First-principles data

CsSnI₂Br (No. 47); DFT-PBEsol; mean electron mass: 0.21 m_e
SrPtO₃ (No. 74); DFT (r2SCAN); lattice constant a: 5.516 Å; lattice constant b: 7.916 Å; lattice constant c: 5.779 Å; density: 8.705 g/cm³; mean distance to the nearest neighbour: 2.116 Å